DFT results

| Compound | Space group | Case | Theory | Remark | Result |
|---|---|---|---|---|---|
| gas-phase dissociative electron attachment e⁻ + GaMe2(hmds) → GaMe(hmds) + CH3⁻ | - | hmds: bis(trimethylsilyl)amido | B2GP-PLYP-D3(BJ)//ωB97X-D3(BJ) | not checked against measurements | thermochemical threshold energy at 0 K 3.23 eV |
| non-crystalline In2O3 | - | O atom (neighbours In at 2.06 Å (which has 4 O), In at 2.10 Å (5 O), In at 2.21 Å (6 O); 2.65 Å from the defect) at an O vacancy (charge +2; the missing O was bonded to 3 In; nearest metals In at 2.1 Å, In at 2.2 Å, In at 2.5 Å, In at 3.4 Å and In at 3.8 Å), smeared by 1 eV, energy axis anchored to the peak position measured for ZnO | LAK with a full core hole on r2SCAN geometries | such values missed their lab check; a learned potential made the glass | onset of the O K-edge absorption (where the cross-section reaches 0.25 Mb) 530.58 eV; centroid of the O K-edge absorption (over 528 to 548 eV) 537.87 eV; peak energy of the O K-edge absorption (1st of 2 peaks) 533.0 eV; peak energy of the O K-edge absorption (2nd of 2 peaks) 539.3 eV |
| non-crystalline In–Ga–Zn oxide with [In]:[Ga]:[Zn] = 4:2:3 | - | O atom (neighbours Zn at 1.91 Å (which has 4 O), In at 2.11 Å (5 O), In at 2.14 Å (6 O), Zn at 2.26 Å (5 O)), melt-quench model no. 5, without defects, 1 eV smearing, energy calibration from the experimental ZnO peak position | r2SCAN with half a core hole | not checked against measurements; a learned potential made the glass | peak cross-section of the O K-edge absorption (1st of 2 peaks) 0.95 Mb; peak cross-section of the O K-edge absorption (2nd of 2 peaks) 0.83 Mb |
| InGaZnO4 | P2/m | aluminum–vacancy defect pair (AlGa–VGa), ordered cation arrangement, net magnetization 1 μB (q = 0), 0 μB (q = -1) | DD-r2SCAN | one charge is never the lowest (negative U); such values missed their lab check | emission width at 0 K (hole capture at charge -1) 0.47 eV |
| Mo3Al | Pm-3n | vacancy-mediated sodium diffusion, Mo-site substitutional–vacancy pair, vacancy also on the Mo site | PBEsol on r2SCAN geometries | the same calculation in r2SCAN missed its lab check; an upper bound | activation energy of diffusion at a fixed vacancy concentration 2.51 eV |
| Ru(0001)-(1×1)-H with H in all fcc hollows | - | F atom (bonded to Si; one of 2 alike) of intact adsorbed SiF2, adsorbed at a surface density of 0.99 × 10¹⁴ per cm² | PBEsol ΔSCF on r2SCAN+rVV10 geometries | not checked against measurements; a bond of the surface opens | core-level F 1s binding-energy shift (relative to F bonded to Si in gaseous SiF2, after adding the adsorbate-free surface's work function) -2.65 eV |
| S vacancy with added NH near the interface of amorphous HfO2 on single-layer MoS2 | - | 1.5 Å from interface 1, on the MoS2 monolayer side | r2SCAN+rVV10 | one site in one model; a nearby site is lower; a lower state of another sort isn't counted; a broken-symmetry spin state; the passivant doesn't stay bonded at the defect; includes a wider rearrangement of the stack; not checked against measurements | binding energy (positive if bound) relative to a free NH radical (Fermi level at the CBM of monolayer MoS2) 6.23 eV |
| HCOOH* → COOH* + H* on EtCp-precovered Mo(110) (2.3 EtCp/nm²) | - | cell cross-section 1.75 nm^2 | harmonic transition-state theory on rev-vdW-DF2 | this method missed its lab check on clean surfaces' barriers; the barrier may be far too high, as the path may not begin at the reactant's lowest pose; any barrier to entering the layer is left out | log10 of the reaction probability per collision from the gas (300 °C, if the layer doesn't block it) 0.0 |
| an O vacancy near the interface of amorphous HfO2 on amorphous SiO2 (model 2) | - | 0.3 Å into the amorphous HfO2 from interface 1, total charge 0, reaction: the O vacancy + H2 → 2 H on its cations | HSE06 + transition-state theory with a kT/h prefactor | one path at one site in one model; the H2 is bound to the site; may include a change elsewhere in the stack; not checked against measurements | log10 of the zero-point-corrected reverse rate per second (at 125 °C) -4.2; log10 of the zero-point-corrected reverse rate per second (at 400 °C) 3.0 |
| reaction Hf(HCl)Cp2NCl* → HfCp2NCl* + HCl* on Hf/N-terminated HfN(100) | - | - | harmonic transition-state theory on RPBE//rev-vdW-DF2 | a reactant or product has no intact minimum | log10 of the forward rate constant in s⁻¹ (200 °C) 12.9; log10 of the forward rate constant in s⁻¹ (300 °C) 12.8; log10 of the forward rate constant in s⁻¹ (400 °C) 12.8 |
| O2 adsorbed on (111)-oriented iridium after prior adsorption of 1.2 C₅H₅ groups per nm² | - | cell cross-section 1.61 nm^2 | rev-vdW-DF2 | - | shortest bond from adsorbate O to surface Ir 1.97 Å; O-O bond length within the adsorbate 1.42 Å |
| SiHI2 adsorbed on a Co/Si-terminated CoSi(100) slab already carrying 0.6 iPr-dad per nm² | - | 1.56 nm² cell, iPr-dad: 1,4-diisopropyl-1,4-diazabutadiene | rev-vdW-DF2 | an adsorbed state may be short-lived | shortest bond from adsorbate I to surface Co 2.63 Å; shortest bond from adsorbate Si to surface Co 2.17 Å; shortest bond from adsorbate Si to surface Si 2.92 Å; shortest bond from adsorbate I to surface Si 3.09 Å; longest I-Si bond length within the adsorbate 2.82 Å; Si-H bond length within the adsorbate 1.52 Å |
| Ga3AlP4 | P-43m | beryllium substitutional on gallium (BeGa), alloy with ordered site occupancies | HSE06 + a hydrogenic model with r2SCAN's band mass | not checked against measurements | transition level above valence band (0/-1) 0.08 eV; transition level below conduction band (0/-1) 2.21 eV |
| Al(C2H5)3 adsorbed on Al-terminated Al3Ta(110) precovered with 5.7 Br per nm² | - | 1.4 nm² cell | r2SCAN+rVV10//rev-vdW-DF2 | the same calculation in rev-vdW-DF2 missed its lab check on clean surfaces; an adsorbed state may be short-lived | adsorption energy (negative if bound) -1.41 eV |
| SiO2 on Si0.75Ge0.25(110) biaxially strained to the Si lattice constant | - | O atom (bonded to 1 Si at 1.60 Å and 1 P at 1.60 Å with an angle of 148°; bonded to the added P; 3.0 Å into the amorphous SiO2 from the interface) at a Si dangling bond (backed by three O) with P in place of the Si (charge 0; 4.3 Å into the amorphous SiO2 from the interface) in a stack | HSE06 ΔSCF | atoms' shifts narrowly missed their lab check; one small model of the interface | core-level O 1s binding-energy shift (relative to the mean line inside the amorphous SiO2 without the defect) -0.08 eV |
| gas-phase reaction CH2CCHNCH2 → CH2CCH + CH2N | - | - | a collision-limit estimate on ωB97M(2)//PBE0-D3(BJ) with Lindemann falloff | not checked against measurements | log10 of an upper bound on the rate constant in s⁻¹ (300 °C, in 100 Pa of N2) -6.4 |